Computed values

| Compound | Space group | Method | Mean atomic volume [A^3/atom] |
|---|---|---|---|
| Ti7V2Sn2C8 | No. 156 | r2SCAN | 11.6 |
| Pt14CuGe | P2/m | r2SCAN | 15.1 |